{"formula": "isolated Bi adatom at the A step of stepped Ag(111) (square microfacet)", "xc": "RPBE", "energy at the step's foot relative to the terrace [eV]": -0.644}
{"formula": "amorphous Ga-Zn oxide (Ga:Zn = 1:1)", "case": "O atom (bonded to 2 Ga and 1 Zn at 1.85 to 2.07 Å), defect-free, quenched sample 3", "xc": "DFT (r2SCAN)", "remark": "such values missed their lab check; a learned potential made the glass", "quadrupole coupling C_Q of ¹⁷O [MHz]": 4.69, "field-gradient asymmetry η": 0.69}
{"formula": "CH3CH2O on the DMBD-covered Ru(0001) surface (1.3 DMBD nm⁻²)", "case": "1.59 nm² cell, dmbd: 2,3-dimethylbutadiene", "xc": "optB88-vdW//rev-vdW-DF2", "remark": "the same calculation in rev-vdW-DF2 missed its lab check on clean surfaces", "formation energy (against CH4(g), H2O(g) and H2(g)) [eV]": 0.72}
{"formula": "the gas-phase protolysis NiCp2 + CH3SH → Ni(CH3S)Cp + CpH", "xc": "PW6B95-D3(BJ)//ωB97X-D3(BJ)", "remark": "the same calculation in ωB97M-V missed its lab check on transition metals' reaction enthalpies", "reaction enthalpy at 298 K [kJ/mol]": 69.8}
{"formula": "Os", "sg": "P63/mmc", "case": "interstitial carbon diffusion, parallel to [001], where diffusion is fastest, CH4 and H2 partial pressures of 1 bar each, dilute-solution approximation, ignoring compound formation", "xc": "PBEsol + harmonic transition-state theory on rescaled r2SCAN geometries and vibrations", "remark": "the same calculation in r2SCAN missed its lab check on diffusivities", "log10 of the permeability in atoms/(m s) (100 °C)": -47.1, "log10 of the permeability in atoms/(m s) (400 °C)": -13.8, "log10 of the permeability in atoms/(m s) (800 °C)": 1.9}
{"formula": "B diffusion along the Σ11 (332)[1-10] symmetric tilt grain boundary in bcc Mo", "xc": "DFT (r2SCAN)", "remark": "this method missed its lab check", "energy of the substitutional B above the most stable state of B there [eV]": 0.90, "energy of the interstitial B above the most stable state of B there [eV]": 0.00}
{"formula": "gas-phase oxidative addition of CH3OH at Rh(hfac)(CO)2 to form RhH(CH3O)(hfac)(CO)2", "case": "hfac: hexafluoroacetylacetonate", "xc": "PBE0-D3(BJ)//ωB97X-D3(BJ)", "remark": "the same calculation in ωB97M-V missed its lab check on activation energies", "activation enthalpy at 298 K (from separated reactants, singlet path) [kJ/mol]": 173.6}
{"formula": "Al/Mo co-doped tetragonal HfO2 (P42/nmc) with 6.25% Al and 3.12% Mo on the cation sites", "case": "zero stress, one Hf29Al2MoO64 special quasirandom structure (SQS)", "xc": "r2SCAN+rVV10", "remark": "the tetragonal cell is distorted, and is tetragonal only on average", "effective coordination number of Al": 4.0, "mean bond length of Al [Å]": 1.799, "effective coordination number of Hf": 6.3, "mean bond length of Hf [Å]": 2.118, "effective coordination number of Mo": 4.9, "mean bond length of Mo [Å]": 1.860}
{"formula": "hydroxylated α-Al2O3(0001) slab carrying 15.3 bridging OH groups per square nanometer of surface", "case": "S atom (in a molecule with no bond to the surface; bonded to H and C; accepting an H bond from O, donating an H bond to O) of intact adsorbed PhSH, adsorbed at a surface density of 0.73 × 10¹⁴ per cm²", "xc": "PBEsol ΔSCF on r2SCAN+rVV10 geometries", "remark": "not checked against measurements", "core-level S 2p3/2 binding-energy shift (relative to S bonded to H and C in gaseous PhSH) [eV]": -1.54}
{"formula": "wurtzite GaN", "sg": "P63mc", "case": "defect pair of a substitutional fluorine impurity at the nitrogen site and a substitutional cadmium impurity at the gallium site, defect charge +1, Cs point symmetry", "xc": "DFT (r2SCAN)", "mean distance from F to 3 Ga neighbours (for the defect's F) [Å]": 2.130, "net spin moment [μB]": 0}
{"formula": "monoclinic ZrO2", "sg": "P21/c", "case": "defect pair of an oxygen interstitial and a substitutional titanium impurity at the zirconium site, charge -1, spin 1/2, about C1 symmetry, nucleus: Zr with 8 O at 2.07 to 2.35 Å, 2.13 Å from the atom with the most spin", "xc": "hybrid DFT (HSE06)", "remark": "this charge is never the stable one; the isotropic part is numerically unsure by about 3 MHz; the isotropic part lacks core polarization", "principal ⁹¹Zr hyperfine value (smallest in size) [MHz]": 14.7, "principal ⁹¹Zr hyperfine value (middle in size) [MHz]": 15.2, "principal ⁹¹Zr hyperfine value (largest in size) [MHz]": 16.1}
{"formula": "near-interface oxygen vacancy in the Al2O3/In-terminated InAs(001) stack", "case": "3.2 Å into the amorphous Al2O3 from interface 2, the lower cation-terminated (001) face of InAs against Al2O3, at a site bonded to 3 Al, Fermi level at the VBM of InAs, against O2 molecules", "xc": "hybrid DFT (HSE06)", "remark": "one site in one model; a nearby site is lower; a lower state of another sort isn't counted; not checked against measurements", "formation energy (charge 0) [eV]": 6.01}
{"formula": "InGaZnO4 quenched into the amorphous state at 270 K ps⁻¹", "case": "O atom (neighbours Ga at 1.86 Å (which has 4 O), Zn at 1.96 Å (5 O), In at 2.22 Å (6 O), In at 2.30 Å (5 O); 1.55 Å from the defect) at an O vacancy (charge +2; the missing O was bonded to 3 In and 1 Zn; nearest metals In at 1.8 Å, Zn at 2.2 Å, In at 2.4 Å, In at 2.6 Å and Zn at 3.3 Å), smeared by 1 eV, energy axis anchored to the peak position measured for ZnO", "xc": "r2SCAN with a full core hole", "remark": "not checked against measurements; a learned potential made the glass; includes a lasting rearrangement of the glass", "peak cross-section of the O K-edge absorption (1st of 2 peaks) [Mb]": 1.23, "peak cross-section of the O K-edge absorption (2nd of 2 peaks) [Mb]": 0.50}
{"formula": "Ti2CN", "sg": "I41/amd", "case": "lanthanum diffusing by the vacancy mechanism, atomically ordered alloy, impurity substituting for titanium and paired with a vacant titanium site", "xc": "RPBE on r2SCAN geometries", "remark": "not checked against measurements; activation energies built on it missed their lab check", "migration barrier (within the (001) plane) [eV]": 4.02, "upper bound on the migration barrier (in all three dimensions) [eV]": 4.18, "top of the highest hop in which the guest moves (above the lowest guest-vacancy pair) [eV]": 2.37}
{"formula": "F-43m BAs host with tellurium incorporated at 1.56% of the arsenic lattice positions (5.7×10²⁰ cm⁻³)", "case": "neutral dopants in a periodic supercell, undoped r2SCAN lattice parameters, without SOC", "xc": "TASK on r2SCAN geometries", "remark": "not checked against measurements", "Fermi level above the conduction band edge (undoped host with as many electrons in rigid bands) [eV]": 0.205, "density of states at the Fermi level (undoped host with as many electrons in rigid bands) [per eV per cm³]": 4.4e+21}
{"formula": "gas-phase dissociative ionization e⁻ + AlMe(NiPr2) → Al(NiPr2)⁺ + CH3 + 2 e⁻", "xc": "CCSD(T)//ωB97X-D3(BJ)", "remark": "not checked against measurements", "thermochemical threshold energy at 0 K [eV]": 9.12}